First-principles data

* Sn solute at the (20-21)[1-210] symmetrical tilt grain boundary in hcp Ru, solute concentration at the boundary of 1 atom/0.72 nm²: DFT (PBEsol) (remark: the same calculation in r2SCAN missed its lab check) segregation energy from a substitutional site in bulk Ru (negative if bound) (most stable site) -1.03 eV